| crystal | space group | system | functional | remark | substitution energy [eV] |
|---|---|---|---|---|---|
| Zn3Si3WO12 | R3 | Li substituting for Zn, 1 in 6 | OFR2 | doubtful: it includes the strain energy of another functional's geometry | 0.65 |